SiO2/Si0.5Ge0.5(001) system with the in-plane lattice parameter fixed to that of Si, Si atom (bonded to 1 H at 1.48 Å, 2 O at 1.62 to 1.64 Å and 1 Si at 2.30 Å; bonded to the added H; at the interface) at interstitial H (charge -1; 1.0 Å into the amorphous SiO2 from the interface) in a stack by HSE06 ΔSCF (remark: atoms' shifts narrowly missed their lab check; one small model of the interface; the alloy is an ordered stand-in; includes a wider rearrangement of the stack; atoms move off their sites; the frozen core made Si's shifts 12% too large in test molecules) -> Si 2p core-level shift relative to the mean binding energy inside defect-free Si0.5Ge0.5 1.38 eV
clean amorphous Al2O3 surface, one impact of a neutral 15 eV Ar atom, incidence ⊥ surface, O 0.79 Å off the incident axis at depth 0.6 Å, Al 0.88 Å off it at depth 1.2 Å, slab T = 0 K, depth from the top host atom (+ below, − above) by r²SCAN molecular dynamics (remark: the total energy wasn't well conserved; one trajectory, not a mean; a learned potential made the glass) -> potential energy change ΔV at 1.3 fs along the trajectory -0.02 eV, potential energy change ΔV at 8.9 fs along the trajectory 0.12 eV, potential energy change ΔV at 16.7 fs along the trajectory 1.41 eV, potential energy change ΔV at 25.4 fs along the trajectory 5.00 eV, potential energy change ΔV at 34.2 fs along the trajectory 8.93 eV, potential energy change ΔV at 46.5 fs along the trajectory 6.44 eV